Calculated properties

- BiFe2O5 (#55), double counting: following, bands: pbesol, kelvin: 600: PBEsol+DMFT at 600 K share of the density of states projected onto magnetic ions at the poorer edge of that gap 17 %